Task: estimate the r2SCAN+rVV10 result for a surface Hf atom (bonded to 5 O and N, and to N of the adsorbate; 1.2 Å below the adsorbate-free surface's top heavy atom) beside intact adsorbed aniline on aminated monoclinic HfO2(001) slab with 3.8 NH2 and 3.8 OH per nm², both in bridge sites (areal coverage of 0.95 per square nanometer) (remark: the surface is metastable, as it has a lower form).
Answer: shortest bond length Hf-O 1.99 Å, longest bond length Hf-O 2.24 Å, bond length Hf-N 2.22 Å and bond length Hf-N (to the adsorbate) 2.56 Å